Simulation summary

Crystal & Space group & Method & Remark & Formation enthalpy [eV per atom] \\
\hline
RbIn4I5 & I4/m, no. 87 & LDA & - & -0.9 \\
TaSnSSe3 & P3m1, no. 156 & HSE06 & doubtful: it includes the strain energy of another functional's geometry & -0.5 \\